Ti2CN (I41/amd), F migration by the interstitial mechanism, at rest F takes a site of N and pushes that atom out, in the fastest direction, along [001], under 1 bar each of HF and H2, as if the solution stayed dilute and no compound formed by PBEsol + harmonic transition-state theory on rescaled r2SCAN geometries and vibrations (remark: not checked against measurements; the lowest interstitial has a host atom off its site, which may take a high barrier to reach; in the undisturbed crystal it would dissolve less, bind to vacancies much more strongly and perhaps move faster; reaching this path from the most stable site may cost more) => log10 of the permeability in atoms/(m s) (100 °C) -68.2, log10 of the permeability in atoms/(m s) (400 °C) -30.1, log10 of the permeability in atoms/(m s) (800 °C) -12.3